DFT results

trigonal Ce2N2Se(11-20) (P-3m1) (5.8 Å film) was studied in HSE06 hybrid DFT, where its average nearest-neighbour interatomic distance equals 2.330 angstrom, its z_max − z_min of the slab's atomic positions equals 4.197 angstrom and its minimum interatomic distance equals 2.110 angstrom.
The neutral Zn vacancy (V_Zn) (site 3 of 3) in tetragonal MgCu4Zn3 (P4/mmm) (32-atom cell) was studied in vdW-DF-cx, where its near-Fermi-level density of states (DOS, window half-width ≈ 0.4 eV) equals 0.262 states/eV per atom.